Within HSE06 hybrid DFT, the Hf-Ni-Al compound Hf₂NiAl₃ in R3̄m is found to have a bulk modulus K of 137 GPa.
ZnMn₂SnO₆ (zinc manganese tin oxide) in R3 (spin-restricted) was studied in DFT (PBEsol), where its average volume per atom equals 9.8 Å³/atom.
coesite (SiO2) in C2/c (+1% biaxial strain in the (100) plane) was studied in r2SCAN meta-GGA, where its reciprocal of the direction-averaged inverse hole effective mass equals 4.451 m₀, its median energy of optical transitions equals 14.31 eV, its strain energy per atom equals 1.256 meV atom⁻¹ and its average in-plane normal stress (+ tensile, − compressive) equals 2.161 GPa.
Within r²SCAN+D3(BJ), Ti₁₀B₅CSi₄ in Pm (uniaxial strain ε = -0.5% along [100]) is found to have an average volume per atom of 13.0 Å³/atom.